Simulation summary

the gas-phase dissociative ionization e⁻ + Rh(thd)(CO) → Rh(thd) + CO⁺ + 2 e⁻ (thd: 2,2,6,6-tetramethyl-3,5-heptanedionato) was studied in PBE0-D3(BJ)//ωB97X-D3(BJ) (remark: not checked against measurements; a ground state's spin is unsure), where its E$_{th}$ (thermochemical, 0 K) equals 16.39 eV. Within r²SCAN, a freestanding 1.07 nm (0001) film of hexagonal Ru in P6$_3$/mmc, No. 194 (5-atomic-layer-thick film) (remark: this method missed its lab check on elements' work functions) is found to have a work function Φ of 4.93 eV. the gas-phase dissociative electron attachment e⁻ + RhCp(CO)(PH3) → Rh(CO)(PH3)⁻ + Cp was studied in B2GP-PLYP-D3(BJ)//ωB97X-D3(BJ) (remark: not checked against measurements), where its E$_{th}$ (thermochemical, 0 K) equals 2.16 eV. S solute atom in the Σ9 (221)/[1-10] symmetric tilt GB of face-centred cubic Cu (energetically preferred interstitial position, 0.77 nm² of boundary area per solute atom) was studied in r²SCAN (remark: this method missed its lab check), where its impurity segregation energy with respect to the substitutional position in bulk Cu (negative = attractive) equals -0.42 eV. Zr migration by the vacancy mechanism in NiAl in Pm-3m (on Al's site, paired with a vacancy of Al) was studied in r²SCAN (remark: not checked against measurements), where its binding energy of the solute–vacancy pair (positive values mean binding) equals 0.57 eV. Within r²SCAN, an O atom (bonded to 2 In and 2 Zn at 1.94 to 2.27 Å) in amorphous InGaZnO4 (cooled at 3 K/ps) (defect-free, quenched sample 5) (remark: such values missed their lab check; a learned potential made the glass) is found to have an electric quadrupole coupling constant C_Q of the O-17 nucleus of 2.44 MHz and a quadrupolar asymmetry parameter η$_Q$ of 0.73. The reaction Ru(cymene)(chd·H)* + H2 → RuH(cymene)* + chd·H2 on methylated amorphous SiO2 (a model of SiOCH), with 2.8 Si-CH3 and 1.4 OH per nm², carrying the product of O-H* + Ru(cymene)(chd) → O-Ru(cymene)(chd·H)* (1.45 nm² surface unit cell, gas-phase pressure of 10 Pa) was studied in transition-state theory on HSE06-D3(BJ)//r²SCAN+rVV10 (remark: not checked against measurements; a higher saddle may lie on the way; a lower path may exist; one patch of a glass that a learned potential made; the slab may have a lower form), where its E$_a$(from adsorbed state, 250 °C) in the Arrhenius rate law equals 0.55 eV, its log10 of the rate constant from the adsorbed state in s⁻¹ at 250 °C equals 6.4, its log10 of the reverse rate constant in s⁻¹ at 250 °C equals 7.1 and its log10 of the probability of reaction per gas-surface collision at 250 °C equals -6.5. dissociation of adsorbed C$_2$H$_2$ into 2 adsorbed CH on Rh(111) at a B precoverage of 23.8 nm⁻² (supercell area of 1.01 nm²) was studied in r²SCAN+rVV10//rev-vdW-DF2 (remark: the same calculation in rev-vdW-DF2 missed its lab check on clean surfaces' barriers; the layer has a lower arrangement that the search missed; the surface itself rearranges; counts from the reactant's rearranged layer; the top may be too high, as its layer is in a higher form than the reactant's; the slab's lower magnetic state isn't used; the clean surface's value is doubtful), where its coverage-induced shift of the transition-state energy from its clean-surface value, both relative to the gas phase equals 0.02 eV. Within r²SCAN+rVV10, a free-standing (100) film of 6 cation layers cut from polar orthorhombic (Pca21) Hf0.5Zr0.5O2 (polar axis c, Hf and Zr in alternate planes, at +3% biaxial strain, bare) (remark: not checked against measurements; it may have no barrier to the lower form; only metastable) is found to have a surface stress along the 5.19 Å cell edge (tensile positive) of -3.63 N/m, a tension-positive surface stress at right angles to the cell's 5.19 Å side of -2.54 N/m and an absolute in-plane shear surface stress parallel to the 5.19 Å cell edge of 1.22 N/m. Within RPBE//r²SCAN+rVV10, the reaction NH3(g) → NH2* + H* (dissociative adsorption) at two neighbouring top atoms (bare Si and bare Si) on otherwise H-covered Si(111) (1.15 nm² cell) (remark: r2SCAN+rVV10 missed its lab check on barriers) is found to have a barrier height referenced to the adsorbed state of 0.46 eV, a transition-state energy relative to the separated reactants of -0.60 eV and a barrier for the reverse reaction of 1.49 eV. antiperovskite Sc$_3$TlC (r2SCAN-relaxed structure) was studied in r²SCAN+SOC (remark: its Fermi surface is small, so slight doping could change this greatly), where its ρλ at constant λ equals 432 ×10⁻¹⁶ Ω m². a substrate-free film of 5 cation layers cut parallel to (001) from crystalline TiO$_2$ of the α-PbO$_2$ structure type (Pbcn) (bare slab, Miller indices for a 4.5 × 5.5 × 4.9 Å cell) was studied in r²SCAN+rVV10 (remark: not checked against measurements), where its surface stress along the 4.54 Å cell edge (tensile positive) equals 0.65 N/m, its tension-positive surface stress at right angles to the cell's 4.54 Å side equals 0.58 N/m and its absolute in-plane shear surface stress parallel to the 4.54 Å cell edge equals 0.00 N/m. The reaction H* + H* → H2(g) (recombinative desorption) at the two atoms of one dimer (Si-H and Si-H) on H-covered Si(001)-2×1, with one C atom in the nearest like top site that isn't bonded to the site (2.36 nm² cell) was studied in transition-state theory on rev-vdW-DF2//r²SCAN+rVV10 (remark: r2SCAN+rVV10 missed its lab check on barriers), where its log₁₀ of the first-order rate constant for barrier crossing at 400 °C, in s⁻¹ equals -4.8, its log₁₀ of the first-order rate constant for barrier crossing at 600 °C, in s⁻¹ equals -0.6, its log₁₀ of the first-order rate constant for barrier crossing at 800 °C, in s⁻¹ equals 2.0 and its log₁₀ of the first-order rate constant for barrier crossing at 1000 °C, in s⁻¹ equals 3.8. Within HSE06 on r²SCAN geometries, an In atom (bonded to 6 O; 3.95 Å from the defect) at an O vacancy (charge 0; the missing O was bonded to 2 In, 1 Ga and 1 Zn; nearest metals Ga at 1.7 Å, In at 2.1 Å, In at 2.4 Å, Zn at 2.7 Å and Zn at 2.9 Å) in amorphous In-Ga-Zn oxide (In:Ga:Zn = 2:1:3) (remark: such values missed their lab check, which had only other elements; a learned potential made the glass; it may ionize in a larger cell) is found to have a ¹¹⁵In NMR quadrupolar coupling parameter C_Q of 221 MHz. Mo$_{Al}$ in monoclinic GaAl$_7$N$_8$ in Cm, No. 8 (chemically ordered alloy, 4b site, 4 N neighbors, mean bond length 1.89 Å) was studied in r²SCAN, where its d$_{min}$(Mo–N), q = +3 equals 1.86 Å, its Mo dopant offset from the lattice site at q = +3 equals 0.04 Å, its d$_{min}$(Mo–N), q = +2 equals 1.92 Å, its Mo dopant offset from the lattice site at q = +2 equals 0.07 Å, its d$_{min}$(Mo–N), q = +1 equals 1.98 Å and its Mo dopant offset from the lattice site at q = +1 equals 0.13 Å. The reaction O-H* + Hf(NMe2)4 → O-Hf(NMe2)3* + HNMe2 (Hf(NMe2)4 = tetrakis(dimethylamido)hafnium) at a full inhibitor layer of bis(dimethylamino)dimethylsilane (bound by SiMe2(NMe2)2 + H* → SiC4H12N* + C2H7N; 2.0 per nm²) on β-Si$_3$N$_4$(0001) with 6.0 OH/nm² and 6.0 NH/nm² (1.50 nm² surface unit cell, gas-phase pressure of 10 Pa) was studied in transition-state theory on ωB97M-V//r²SCAN+rVV10 (remark: not checked against measurements; a higher saddle may lie on the way; from a constrained structure, not a true saddle; the slab has a lower form; with estimated vibrations), where its E$_a$(from adsorbed state, 250 °C) in the Arrhenius rate law equals 2.18 eV, its log10 of the rate constant from the adsorbed state in s⁻¹ at 250 °C equals -8.7 and its log10 of the probability of reaction per gas-surface collision at 250 °C equals -22.7.